When boron on the gallium site adjacent to a gallium monovacancy in wurtzite gallium mononitride [P63mc] (defect charge -1, C1 point symmetry) is calculated with HSE06 at r²SCAN's lattice, the average distance between the defect B atom and 2 neighboring N atoms is 1.618 Å.